First-principles data

(1 0 0) Zn2ZrGe2 surface (Cmcm), 7.6 Å thick film / PBEsol / work function: 4.49 eV
(1 1 0) Co5Ga4Al surface (P4/mmm), 8.0 Å thick film / LDA (remark: doubtful: it includes the strain energy of another functional's geometry) / surface energy: 2.13 J m-2
RaB2SnO6 (R-3), point defect Pb_Sn, 1 out of 7 / M06-SX / computed largest Eg near the Fermi energy: 5.245 eV / computed energy gap between occupied and unoccupied states: 5.245 eV
CdZnTe2 (I-42d) / HSE06 / computed E_gap: 1.78 eV
Au2Ag (Fddd), point defect Cd_Ag, 1 out of 8 / r2SCAN / lattice constant a: 5.872 Å / b: 5.873 Å / c lattice constant: 24.41 Å / mean distance between the dopant and its 12 nearest neighbours: 2.923 Å / relative variation of the volume per atom: 0.513 %
indium(III) telluride (In2Te3), 2D sheet / r2SCAN (remark: doubtful) / ionization energy: 5.14 eV
Y5Sb3 (P63/mcm), point defect V_Y⁰ (15-fold site), supercell of 32 atoms, under antimony-rich conditions / r2SCAN / energy of formation: 0.43 eV
Sc3Pt2 (P-3m1) / WC (remark: doubtful: it includes the strain energy of another functional's geometry) / heat of formation: -1.06 eV/atom